Simulation summary

Within DFT (PBEsol), AlIn₄P₅ [No. 119] (remark: doubtful) is found to have a mean electronic relative permittivity of 10.76 and a long-wavelength refractive index (mean over directions) of 3.281.

Within r2SCAN meta-GGA, Ga substituting for Sb in Cu3SbSe4 [I-42m] (1 in 4) is found to have a lattice constant a of 5.619 Å, a lattice constant c of 11.23 Å, a mean distance from the doped site to its 4 nearest neighbours of 2.433 Å and a change in volume per atom of -2.088 %.

Within DFT-LDA, Sc₅Si₃ [No. 193] is found to have a density of states within about 0.4 eV of the Fermi level of 0.710 states/eV per atom.

Within DFT (PBEsol), F₆SnSr [No. 225] (remark: without LO-TO splitting) is found to have a highest zone-center phonon frequency of 597 cm-1.

HfTaTeSSe2 [C2/m] was studied in r2SCAN+D3(BJ), where its theoretical band gap equals 0.00 eV.

A thin (110)-oriented layer of Co₂Pt (about 7 Å thick ({100} on the underlying cubic axes), with Ni for the outermost Co) was studied in DFT (PBEsol), where its mean distance to the nearest neighbour equals 2.417 Å, its height between the outermost atoms equals 5.602 Å and its distance from a replaced site to the nearest atom of the rest of the film equals 2.341 Å.

Within DFT (PBEsol), InScZr [No. 107] is found to have a bulk modulus of 86 GPa.

Within DFT (PBEsol), Al₃CuRu [No. 107] is found to have an elastic constant C33 of 253.6 GPa, an elastic constant C44 of 104.4 GPa, a Poisson's ratio (Hill average) of 0.276, a longitudinal speed of sound in a polycrystal of 6.592 km/s, a transverse speed of sound in a polycrystal of 3.667 km/s and an elastic Debye temperature of 510.4 K.